DFT results

amorphous InGaZnO4 of low density (4.75 g/cm³), Ga atom (bonded to 4 O; 3.85 Å from the defect) at an O vacancy holding one H (charge +1; as H on metal; the missing O was bonded to 2 In and 1 Ga; nearest metals Ga at 1.8 Å, In at 2.3 Å, In at 2.4 Å, Ga at 3.3 Å and Zn at 3.4 Å) / r2SCAN meta-GGA (remark: not checked against measurements; a learned potential made the glass; without the cell's charged background, about 0.2 eV higher per unit of positive charge; with the core hole its sign may differ) / Ga 1s XPS binding energy shift (initial-state approximation) referenced to the mean of all Ga sites in the defect-free film 0.59 eV / initial-state chemical shift of the Ga 1s XPS binding energy from the same atom's defect-free value 0.15 eV